Calculated properties

Task: estimate the CHGNet 0.3.0 (machine-learned potential) result for rutile-type nickel difluoride ((001) biaxial strain, ε = +3%).
Answer: frequency of the lowest Γ-point optical mode (negative values denote imaginary frequencies) 68.66 cm-1

Q: What does PBEsol give for GaAlAsSb (P3m1, No. 156)?
A: The lattice parameter a is 4.175 Å, the cell length c is 6.884 Å, the density is 4.689 g/cm^3 and the average nearest-neighbor distance ⟨d_NN⟩ is 2.521 Å.